DFT results

At the r2SCAN level, an O atom (neighbours Ga at 1.86 Å (which has 4 O), Zn at 2.04 Å (4 O), In at 2.13 Å (4 O), In at 2.46 Å (6 O); 2.4 Å from the defect) at an O vacancy holding one H (charge +1; as H on metal; the missing O was bonded to 1 In, 1 Ga and 2 Zn; nearest metals Zn at 2.0 Å, Zn at 2.0 Å, In at 2.2 Å, Ga at 2.5 Å and Zn at 3.4 Å) in amorphous In-Ga-Zn oxide (In:Ga:Zn = 1:1:2) (remark: such values missed their lab check; a learned potential made the glass) shows a quadrupole coupling C_Q of ¹⁷O of 4.08 MHz and a field-gradient asymmetry η of 0.15. According to PBE0-D3(BJ)//ωB97X-D3(BJ), the reaction SeO2F2(g) + e⁻ → SeO2F(g) + F⁻(g) (remark: not checked against measurements) has a thermochemical threshold energy at 0 K of 0.01 eV. According to r2SCAN+rVV10, the reaction HfCp(NMe2)3 → C11H22HfN3* + H* (by C-H scission; HfCp(NMe2)3 = (cyclopentadienyl)tris(dimethylamido)hafnium) at a full inhibitor layer of 1,3-dimethylimidazol-2-ylidene (bound by IMe → C5H7N2* + ½ H2; 3.4 per nm²) on bare (110) face of tungsten (cell footprint 1.48 nm²) (remark: not checked against measurements; an unconfirmed saddle) has a transition-state energy (relative to the separated reactants) of 1.06 eV, an activation barrier (from the adsorbed state) of 1.90 eV and a shift of the transition-state energy by the inhibitor (inhibited less uninhibited surface, each at its best site) of 4.27 eV. According to scalar-relativistic LDA, the Rb + Rh system (two neutral atoms in free space) (lowest state found, referenced to the free atoms) (remark: not checked against measurements) has an interaction energy (0.7 Å apart) of 808.8 eV, an interaction energy (0.8 Å apart) of 496.4 eV, an interaction energy (0.9 Å apart) of 302.2 eV, an interaction energy (1 Å apart) of 183.4 eV, an interaction energy (1.1 Å apart) of 112.2 eV and an interaction energy (1.2 Å apart) of 69.00 eV. According to scalar-relativistic r2SCAN, the Se + Kr system (two neutral atoms in free space) (lowest-energy spin-unrestricted solution found) has an expectation value of S² (2.2 Å apart) of 0.00, an expectation value of S² (2.4 Å apart) of 0.00, an expectation value of S² (2.6 Å apart) of 2.01, an expectation value of S² (2.8 Å apart) of 2.01, an expectation value of S² (3 Å apart) of 2.01 and an expectation value of S² (3.25 Å apart) of 2.01. According to r2SCAN-D4//ωB97X-D3(BJ), electron-impact cracking of CHFClBr gas to CFClBr⁺ + H + 2e⁻ has a thermochemical threshold energy at 0 K of 11.98 eV. At the r2SCAN+rVV10 level, O3 on the bare p(2×2)-reconstructed Ge(100) surface with buckled dimers (adsorbed as the whole molecule, 0.78 per square nanometre) (remark: at best metastable, as a reacted form is lower in r2SCAN+rVV10) shows a deformation energy of the surface of 0.53 eV, a deformation energy of the adsorbate of 1.41 eV, an interaction energy of the deformed adsorbate and surface of -5.73 eV, a nonlocal dispersion term of the adsorption energy of -0.16 eV, a zero-point energy change on adsorption of 0.03 eV and a highest harmonic wavenumber of the adsorbate of 864 cm-1. At the PBE0-D3(BJ)//ωB97X-D3(BJ) level, the process RuCl4(g) + e⁻ → RuCl3(g) + Cl⁺(g) + 2e⁻ (remark: not checked against measurements; a ground state's spin is unsure) shows a thermochemical threshold energy at 0 K of 15.41 eV.